First-principles data

RPBE//r2SCAN+rVV10 run on α-cristobalite SiO2(101) with 4.9 single silanols per nm², reaction Al-O-H* + SiCl4 → Al-O-SiCl3* + HCl (next cycle's ligand exchange; following O-H* + AlMe3 → O-AlMe2* + CH4 and then O-AlMe2* + H2O → O-AlMe(OH)* + CH4 and then O-AlMe(OH)* + H2O → O-Al(OH)2* + CH4; the grafted Al is bonded to one O and one OH of the surface), 1.63 nm² cell (remark: r2SCAN+rVV10 missed its lab check on barriers; a barrierless path may exist; the starting surface has a lower form) finished: E_a (largest rise from a local minimum to a saddle point) = 0.40 eV, E_TS relative to the separated reactants = 0.63 eV, E_a,rev, largest minimum-to-saddle rise = 0.94 eV, overall barrier height including desorption, max(E_j − E_i) over all states i and later states j = 0.63 eV